First-principles data

Task: estimate the HSE06 result for Au on Si's site next to Sn on Si's site in diamond cubic Si (Fd-3m) (charge 0, spin 1/2, about Cs symmetry, nucleus: Si with 4 Si at 2.35 to 2.37 Å, 2.36 Å from the atom with the most spin, mean of 2 alike).
Answer: spin-up minus spin-down electron count in the atom's Voronoi cell 0.038 electrons, l = 0 projected spin population in the atom's PAW sphere 0.002 electrons, site-projected net spin of p character (PAW sphere) 0.011 electrons and d-orbital spin population in the atom's PAW sphere 0.003 electrons

Task: estimate the r2SCAN on HSE06 geometries result for a Ta-for-Hf substitution next to a N-for-O substitution in m-HfO₂ (charge -1, spin 1/2, on the O site with 4 Hf at a mean 2.20 Å, about C1 symmetry, nucleus: Hf with 6 O at 2.05 to 2.26 Å and 1 N at 2.12 Å, 3.34 Å from the atom with the most spin).
Answer: spin-up minus spin-down electron count in the atom's Voronoi cell 0.013 electrons